DFT results

* In-N bond breaking by HF(aq) in InN modeled as an In(NH2)2(NH3)-NHIn(NH2)2(NH3) cluster, 3 additional explicit water molecules, 1 M etchant, pathway in which the metal first binds the incoming group: PBE0-D3(BJ)/SMD//B3LYP-D4 (remark: this method missed its lab check; the change with temperature is unreliable; the metal has fewer neighbors than in many solids, so may react far more easily than its film; the metal may hold too few waters; ωB97M-V's barriers on metals are below measured ones; forms with a further bridge, which can be much lower, were left out) log₁₀(k_TST/s⁻¹) per bond (80 °C, [etchant] = 1 M) 5.2
* reaction of the OH⁻ anion with GaF2(H2O)–NHGa(OH)2(H2O) (model compound for GaN) that cleaves the Ga–N linkage in water, hydrolysis reaction, 3 additional explicit waters, etchant concentration 1 mol/L: LC-ωPBE-D3(BJ)/SMD//B3LYP-D4 (remark: this method missed its lab check; the change with temperature is unreliable; the metal has fewer neighbors than in many solids, so may react far more easily than its film; the metal may hold too few waters; ωB97M-V's barriers on metals are below measured ones; forms with a further bridge, which can be much lower, were left out) log₁₀(k_TST/s⁻¹) per bond (80 °C, [etchant] = 1 M) 5.0